DFT results

Crystal & Space group & System & Method & Remark & Result \\
\hline
tetragonal Co2PdFe4 & I4mm & - & HSE & - & net magnetic moment μ 2.30 μB per atom \\
monoclinic MnO4 & P2/m & moments aligned ferromagnetically & rev-vdW-DF2+SOC & - & density of states within about 0.4 eV of the Fermi energy 0.431 states/eV per atom; maximum local spin moment 2.083 Bohr magnetons; largest absolute orbital contribution to an atom's magnetic moment 0.014 Bohr magnetons \\
rhombohedral Sn2Te3 & R-3m & ε_biax = +3% in the (0001) plane & HSE & - & calculated Eg 0.00 eV \\
orthorhombic CrNi3 & Pmmm & ε_biax = +1% in the (001) plane & optB86b-vdW & doubtful: the cells may be in different spin or electronic states, so their differences needn't come from the stated change & density of states within about 0.2 eV of the Fermi energy 1.328 states/eV per atom \\
Ba2CrNbO6 & Fm-3m & +0.8% uniaxial strain along [111] & HSE & not the ground state & calculated Eg 3.28 eV \\
monoclinic La4PTe2Se & P2/m & - & GGA-PBEsol & without LO-TO splitting & highest optical phonon frequency at Γ 261 cm⁻¹ \\
cubic NbMnNiAl & F-43m & at the lattice parameters of NbMnIrAl & HSE & - & net magnetic moment μ 0.85 μB per atom \\
tetragonal Mn4NiAl5 & P4/mmm & - & AM05 & - & density of states within about 0.2 eV of the Fermi energy 0.518 states/eV per atom; degree of spin polarisation around EF -34.44 %; maximum local spin moment 2.213 Bohr magnetons \\
monoclinic SnGe4C & Cm & uniaxial strain ∥ [001]: -0.5% & GGA-PBEsol & - & density of states within about 0.2 eV of the Fermi energy 0.097 states/eV per atom; E_strain 0.153 meV per atom; uniaxial stress (+ tensile, − compressive) -0.469 GPa \\
orthorhombic Ru3Cu4Co & Amm2 & - & r²SCAN & - & enthalpy of formation 0.28 eV atom⁻¹ \\
tetragonal TaMnPd2 & I4/mmm & - & BEEF-vdW & not the ground state & density of states within about 0.2 eV of the Fermi energy 0.714 states/eV per atom; average Fermi velocity 4.087 10⁵ m/s; degree of spin polarisation around EF -51.26 %; maximum local spin moment 3.063 Bohr magnetons \\
tetragonal VNi7 & I4/mmm & - & PBEsol+DMFT & - & largest local d moment surviving at long times in the paramagnet 0.252 Bohr magnetons; max. instantaneous d moment 1.882 Bohr magnetons; effective mass enhancement 1.807 \\
tetragonal RuCo2Ir2ZnGa2 & P4mm & - & MACE-MPA-0 (machine-learned potential) & - & enthalpy of formation -0.11 eV atom⁻¹ \\
MgAl2O4 & R3m & -1.2% uniaxial strain along [11-20] & GGA-PBEsol & - & calculated smallest direct gap 4.676 eV \\
MoRu & R-3m & - & N12 & - & enthalpy of formation 0.13 eV atom⁻¹ \\
cubic V4Fe7RhSi4 & P-43m & - & MACE-MPA-0 (machine-learned potential) & - & longitudinal sound velocity vl (polycrystalline) 7.640 km s⁻¹; polycrystalline shear wave velocity 3.733 km s⁻¹; θD from elastic constants 557.6 K \\